r2SCAN gives the (101) surface plane of Co5Mn (P4/mmm) (film 4.7 angstroms in thickness) (remark: doubtful: it includes the strain energy of another functional's geometry) a surface energy per unit area of 2.05 J m⁻².
DD-r²SCANH predicts that CaMg2PBi (P3m1) has a calculated maximum gap around the Fermi energy of 1.503 eV and a calculated HOMO-LUMO energy gap ΔEHL of 1.503 eV.